Simulation summary

Task: estimate the PBEsol on HSE06 geometries result for Zn replacing Sn in rutile SnO₂ (No. 136) (charge -1, spin 1/2, about Cs symmetry, nucleus: Sn with 6 O at 2.01 to 2.08 Å, 4.69 Å from the atom with the most spin) (remark: the isotropic part lacks core polarization).
Answer: isotropic ¹¹⁹Sn hyperfine coupling constant A_iso 35.4 MHz and ¹¹⁹Sn dipolar hyperfine coupling T (A∥ = a_iso + 2T) 0.44 MHz